{"compound": "ilmenite-type MgGeO3", "space_group": "R-3", "system": "element: O", "method": "harmonic phonons in HSE06 (as a correction to r2SCAN's)", "HSE06 rms displacement of O along one axis at 0 K [Å]": 0.0494, "HSE06 rms displacement of O along one axis at 298 K [Å]": 0.064}
{"compound": "monoclinic Ga2Si2O7", "space_group": "C2/c", "system": "element: O", "method": "harmonic phonons in HSE06 (as a correction to r2SCAN's)", "HSE06 rms displacement of O along one axis at 0 K [Å]": 0.055, "HSE06 rms displacement of O along one axis at 298 K [Å]": 0.083}